Compound & Symmetry & Method & Result \\
\hline
Ta2Cr2C3 & #12 & r²SCAN & bulk modulus 221 GPa \\
Tb11Rh4Cd9 & #65 & r²SCAN & shear modulus 31.4 GPa; Young's modulus 82 GPa \\
Ca6NbO8(111) & #225 & r²SCAN & ionization energy 3.0 eV \\
Ni7Pd(110) & #225 & r²SCAN & work function 4.5 eV \\
GaTi4N3 & #194 & r²SCAN & density 5.64 g/cm³; energy above competing phases -19 meV/atom; cohesive energy 6.15 eV/atom; states at Fermi level 0.17 per eV per atom \\
TaAsTe(011) & #71 & r2SCAN+rVV10 & work function 5.0 eV \\
Ca2TeO5 & #15 & HSE06 & calculated least direct gap 4.54 eV \\
cubic perovskite SrNbO3(110) & #221 & r²SCAN & surface energy 1.5 J/m2 \\
Cs3Ca2Cl7 & #139 & HSE06 & calculated band gap 6.5 eV \\
Ni2SiO4 & Fd-3m & r2SCAN+U, with HSE06's ε∞ & highest vibration at Γ, with the longitudinal shift 948 cm⁻¹ \\
Cu2GaAlS4 & I-4 & r²SCAN & shear modulus 39 GPa; Young's modulus 101.2 GPa \\
Fe5CoGa2 & Pbam & r2SCAN+DMFT at 600 K with a fixed double counting & magnetic ions' share of the states at the poorer edge of the gap by DMFT, taken as 0 if there is no gap or a wide band sets it 0.00 %; mean lasting moment of the Fe atoms by DMFT 1.78 μB \\